cyclo[CCCHCHCH]* ⟶ CCHCHCHC* on IrAl(110) with mixed Al/Ir termination by rev-vdW-DF2 (remark: not checked against measurements) -> reaction energy (each species adsorbed separately) -0.34 eV
reaction Al(hfac)(CH3)2* → Al(CH3)2* + hfac* on Rh(111), hfac: hexafluoroacetylacetonate by RPBE//rev-vdW-DF2 (remark: this method puts whole depositions too far uphill; a bond is so stretched that an adsorbate may be little more than its pieces) -> reaction energy (each species adsorbed separately) 0.64 eV
Rh(acac)3 adsorbed on Si-terminated MnP-type RhSi(011) (axes b < a < c) precovered with 2.5 N(CH3)2 per nm², 1.58 nm² cell, acac: acetylacetonate by rev-vdW-DF2 (remark: this method missed its lab check on clean surfaces) -> adsorption energy (negative if bound) -1.11 eV
Y-doped layered hexagonal GaN (16.7% of cation sites, layers held flat), film constrained in plane to the (0001) net of the wurtzite phase, equibiaxial strain 0%, alloy modeled by one Ga40Y8N48 SQS by r2SCAN+rVV10 -> effective coordination number of Ga 3.1, mean bond length of Ga 1.867 Å, effective coordination number of Y 4.2, mean bond length of Y 2.190 Å, effective coordination number of N 2.9, mean bond length of N 1.883 Å
free-standing ZrO2 slab (parent phase: monoclinic P21/c, orientation: (011), cation layers: 8), 1 HF adsorbed on each surface per 38 Å² cell by one-shot HSE06 on r2SCAN+rVV10 orbitals and geometries (remark: this method missed its lab check; sensitive to the arrangement of H; the k-mesh can miss a band edge) -> ionisation energy (from the bulk band edge, mean of both faces) 8.31 eV
Sc–Pd pair (neutral atoms, isolated), lowest-lying state found, unrestricted orbitals by scalar-relativistic r2SCAN -> net number of unpaired spins (2 Å apart) 1
amorphous InGaZnO4 (a-InGaZnO4), In atom (neighbours O at 2.14, 2.17, 2.18, 2.18, 2.19 and 2.29 Å; nearest metal In at 3.22 Å; 3.72 Å from the defect) at interstitial H (charge 0; as H on metal; nearest metals Zn at 1.9 Å, In at 2.7 Å, Ga at 2.9 Å, Ga at 3.2 Å and In at 3.2 Å) by r2SCAN meta-GGA (remark: a learned potential made the glass; the structure isn't a minimum in HSE06; this form is never the stable one in HSE06) -> net s spin on the atom (in its PAW sphere) -0.001 electrons, net p spin on the atom (in its PAW sphere) -0.001 electrons, net d spin on the atom (in its PAW sphere) 0.001 electrons
clean Mo(110), reaction toluidine → C7H8N* + H* (by N-H scission; toluidine = p-toluidine), cell footprint 1.12 nm², gas pressure set to 10 Pa by transition-state theory on rev-vdW-DF2//r2SCAN+rVV10 (remark: this method missed its lab check on sticking probabilities; assumes that the H is carried off; with estimated vibrations) -> log10 of the net rate per site in s⁻¹, ignoring competing reactions (150 °C) 3.6, log10 of the net rate per site in s⁻¹, ignoring competing reactions (250 °C) 4.3, log10 of the net rate per site in s⁻¹, ignoring competing reactions (350 °C) 4.3, log10 of the net rate per site in s⁻¹, ignoring competing reactions (450 °C) 4.3
gas-phase electron-impact dissociative ionization e + NiPr2 → CH3CHNCH(CH3)2⁺ + CH3 + 2e, parent molecule: diisopropylaminyl radical by r2SCAN-D4//ωB97X-D3(BJ) (remark: not checked against measurements) -> thermochemical threshold energy at 0 K 8.95 eV
titanium trialuminide (TiAl3) (space group I4/mmm, tetragonal), interstitial Cl diffusion, fastest direction, in the (001) plane, at 1 bar Cl2, assuming a dilute solution and no compound formation by r2SCAN + harmonic transition-state theory (remark: not checked against measurements) -> log10 of the permeability in atoms/(m s) (100 °C) -36.7, log10 of the permeability in atoms/(m s) (400 °C) -12.5, log10 of the permeability in atoms/(m s) (800 °C) -1.3
cubic boron monophosphide, C_B, charge state +1, free-carrier scattering neglected, defect concentration 1 × 10²⁰ cm⁻³ by r2SCAN + T-matrix and Boltzmann transport (remark: this method missed its lab check on dopants that give free carriers) -> mean phonon-defect scattering rate (1.5 THz) 0.0010 ns⁻¹, mean phonon-defect scattering rate (2 THz) 0.0035 ns⁻¹, mean phonon-defect scattering rate (3 THz) 0.020 ns⁻¹, mean phonon-defect scattering rate (4 THz) 0.078 ns⁻¹, mean phonon-defect scattering rate (6 THz) 0.64 ns⁻¹, mean phonon-defect scattering rate (8 THz) 3.9 ns⁻¹
amorphous Ga2O3 (a-Ga2O3), O atom (bonded to 3 Ga; 2.47 Å from the defect) at an O vacancy holding two H (charge 0; as two H on metals; the missing O was bonded to 3 Ga; nearest metals Ga at 1.6 Å, Ga at 1.8 Å, Ga at 2.7 Å, Ga at 2.8 Å and Ga at 3.4 Å) by LAK on r2SCAN geometries (remark: such values missed their lab check; a learned potential made the glass) -> quadrupole coupling C_Q of ¹⁷O 5.32 MHz
gas-phase dissociation S(OH)(OEt) → S(OEt) + OH by CCSD(T)//ωB97X-D3(BJ) (remark: not checked against measurements) -> bond dissociation energy at 0 K 3.10 eV
gas-phase reaction PbH → Pb + H by a collision-limit estimate on ωB97M-V//PBE0-D3(BJ) (remark: not checked against measurements; spin-orbit coupling is treated only roughly) -> log10 of an upper bound on the high-pressure rate constant in s⁻¹ (200 °C) -5.7, log10 of an upper bound on the high-pressure rate constant in s⁻¹ (300 °C) -2.2, log10 of an upper bound on the high-pressure rate constant in s⁻¹ (400 °C) 0.2
gaseous InMe2(SiMe3), name: dimethyl(trimethylsilyl)indium by B2GP-PLYP-D3(BJ)//ωB97X-D3(BJ) (remark: not checked against measurements) -> vertical ionization energy 7.99 eV, adiabatic ionization energy 7.16 eV, adiabatic electron affinity 0.42 eV, anion vertical detachment energy 1.07 eV
hydroxylated monoclinic HfO2(001), with 7.6 bridging OH per nm², after adsorbing 5.7 HF per nm², removal of one surface atom as HfF4(g), 1.05 nm² cell by HSE06//r2SCAN+rVV10 (remark: not checked against measurements; a rebuilt layer, which a real surface needn't reach; an upper bound) -> removal energy (at the easiest site found, with any ligands taken from the surface) 5.76 eV
the reaction MoO(NH)* → Mo(OH)N* on Mo/N-terminated β-Mo2N(001) by rev-vdW-DF2 -> N-H distance in the transition state (breaking bond) 1.34 Å, H-O distance in the transition state (forming bond) 1.27 Å, magnitude of the transition state's imaginary frequency (rigid slab) 1715 cm-1, net Bader charge on the adsorbate in the transition state -0.60 e, zero-point correction to the forward barrier -0.13 eV
hafnium zirconate (HfZrO4) (space group Pc, monoclinic), La_Hf, polar orthorhombic phase, Hf and Zr in alternate (001) planes, charge +1, spin 1, about C1 symmetry, nucleus: Zr with 7 O at 2.03 to 2.28 Å, 7.62 Å from the atom with the most spin by HSE06 hybrid DFT (remark: a lower, rearranged state exists; the defect's images may have set the spin's place; the isotropic part is numerically unsure by about 3 MHz; the isotropic part lacks core polarization) -> principal ⁹¹Zr hyperfine value (smallest in size) -4.35 MHz, principal ⁹¹Zr hyperfine value (middle in size) -4.45 MHz, principal ⁹¹Zr hyperfine value (largest in size) -12.7 MHz
bare rutile SnO2(110), ordered monolayer of the thiol C8H18S (R-SH → RS* + H*, R = octyl, H* on a surface anion) by rev-vdW-DF2 (remark: this kind of calculation missed its lab check; sensitive to the slab's thickness; at one density or more, the slab's gap closes, so charge may pass between its sides) -> packing density with the lowest energy per molecule (out of 2.33, 3.11 and 4.66) 2.33 molecules/nm²
AlN(10-10) surface passivated with one fluorine atom on every top-layer aluminum and one hydrogen atom on every top-layer nitrogen, etch step *AlF + HF(g) → *AlF-F + H (on 1 N) (HF splitting its H-F bond), A_cell = 0.93 nm² by r2SCAN+rVV10 (remark: the saddle covers only a later part of the step; charges from the smooth valence density) -> Bader charge of the reacting N atom at the transition state -2.31 e, Bader charge of the reacting Al atom at the transition state 2.46 e, Bader charge of the reacting F atom at the transition state -0.80 e, Bader charge of the reacting H atom at the transition state 0.65 e
Y–Pb pair (neutral atoms, isolated), lowest potential curve found, separated-atom asymptote set to zero by scalar-relativistic LDA (remark: not checked against measurements; lacks spin-orbit coupling, which matters here) -> interaction energy (1.8 Å apart) 10.45 eV, interaction energy (2 Å apart) 3.276 eV, interaction energy (2.2 Å apart) -0.092 eV, interaction energy (2.4 Å apart) -1.680 eV, interaction energy (2.6 Å apart) -2.476 eV
the gas-phase dissociative electron attachment e⁻ + CF2Br2 → CF2Br⁻ + Br by r2SCAN-D4//ωB97X-D3(BJ) (remark: not checked against measurements) -> thermochemical threshold energy at 0 K 0.52 eV
aqueous conversion of [Co(NH2OH)2(H2O)4]²⁺ (octahedral, quartet, ligand bound by 1 O on N and 1 amine N, protonated at O on N and amine N) to [Co(NH2OH)2(H2O)3]²⁺ (square pyramidal, quartet, ligand bound by 1 O on N and 1 amine N, protonated at O on N and amine N), balanced by liquid water; ligand, in any protonation state: hydroxylamine by ωB97M-V/SMD//B3LYP-D4 with no outer waters (remark: not checked against measurements) -> standard Gibbs energy change at 25 °C 24.5 kJ/mol
bare Cu(111) versus bare amorphous HfO2, initial uptake of tetrakis(ethylmethylamido)hafnium with no inhibitor, P_prec = 10 Pa by transition-state theory on rev-vdW-DF2//r2SCAN+rVV10 (no better than guessing on published processes) (remark: this method missed its lab check on sticking probabilities; first steps on ideal surfaces, not a film's selectivity; one patch of a glass that a learned potential made; this approach missed its lab check on selectivity; uptake on Cu(111) may be too high; uptake on bare HfO2 may be too high) -> log10 of the uptake rate on Cu(111) over that on bare HfO2 (150 °C) 0.0, log10 of the uptake rate on Cu(111) over that on bare HfO2 (250 °C) -0.4, log10 of the uptake rate on Cu(111) over that on bare HfO2 (350 °C) -1.5
GaAs (space group F-43m), slip by 1/2[1-10] on (111), in the shuffle set, with 2×10²⁰ free electrons per cm³ by PBEsol on r2SCAN geometries (remark: not checked against measurements) -> unstable stacking fault energy (relaxed only along the normal) 1096 mJ/m²
polar o-ZrO2 with 3.12% of the cations replaced by Zn and 1.56% of the O sites left vacant as compensation, unstressed, one Zr31ZnO63 special quasi-random structure, single-domain, long axis labelled 1, positive 3 along the polarization relative to the fluorite parent phase by r2SCAN meta-GGA (remark: not checked against measurements) -> elastic constant C11 331 GPa, elastic constant C22 370 GPa, elastic constant C33 374 GPa, elastic constant C23 124 GPa, elastic constant C13 99 GPa, elastic constant C12 126 GPa
otherwise H-covered Ge(001)-2×1, reaction Si2H6(g) → SiH3* + SiH3* (dissociative adsorption; SiH3 goes to the Ge atom and SiH3 to the Sn atom) at the two atoms of one dimer (bare Ge and bare Sn), 2.56 nm² cell by r2SCAN+rVV10 -> zero-point correction to the activation barrier (from the adsorbed state) 0.02 eV, zero-point correction to the transition-state energy (relative to the separated reactants) 0.04 eV, zero-point correction to the adsorption energy before reaction 0.02 eV, zero-point correction to the reaction energy (from the separated reactants to the product) 0.03 eV
amorphous In-Ga-Zn oxide (In:Ga:Zn = 1:2:1), O atom (bonded to 2 In, 1 Ga and 1 Zn; 3.48 Å from the defect) at interstitial H (charge +1; as a hydroxyl; nearest metals Zn at 2.3 Å, Ga at 2.5 Å, In at 2.7 Å, Zn at 2.8 Å and Ga at 3.0 Å) by r2SCAN meta-GGA (remark: not checked against measurements; a learned potential made the glass; includes a lasting rearrangement of the glass; without the cell's charged background, about 0.2 eV higher per unit of positive charge; with the core hole its sign may differ) -> initial-state O 1s binding-energy shift (relative to its element's mean in the defect-free film) 0.39 eV, initial-state O 1s binding-energy shift (relative to the same atom without the defect) 0.40 eV
Sc-substituted wurtzite GaN (8.33% cation-site substitution), (0001) film, biaxial strain ε = -2%, one Ga44Sc4N48 quasirandom cell, no domain walls by DFT (PBEsol) (remark: not checked against measurements) -> piezoelectric constant e33 0.62 C/m², piezoelectric constant e31 -0.61 C/m², piezoelectric constant e15 -0.40 C/m², piezoelectric constant e31,f of a clamped film -0.80 C/m²
wurtzite AlN co-doped with Ca (8.33% of cation sites) and V (4.17% of cation sites), stress-free, single Al42Ca4V2N48 special quasirandom structure, lowest-barrier path found without constraints for polarization reversal in 48 formula units by r2SCAN+rVV10 -> volume per cation site (at the transition state) 22.18 Å³, c/a ratio (at the transition state) 1.609, calculated band gap (at the transition state) 1.22 eV
rutile titanium(IV) oxide, W_i, chemical potentials referenced to the elemental phases by HSE06 hybrid DFT (remark: a lower state may be missing; the guest may have taken a host atom's site; an unsure finite-size correction; a hybrid suits this metal reservoir poorly; not checked against measurements) -> formation energy with Fermi level in mid gap -5.17 eV, most stable charge with Fermi level in mid gap 6 e, formation energy with Fermi level at valence band top (charge +6) -15.39 eV
wurtzite GaN with Lu on 33.3% of the cation sites, (0001) film at -3% biaxial strain, one quasi-random Ga32Lu16N48 cell by DFT (PBEsol) (remark: not checked against measurements) -> static permittivity perpendicular to c (at fixed strain) 10.65, static permittivity along c (at fixed strain) 12.21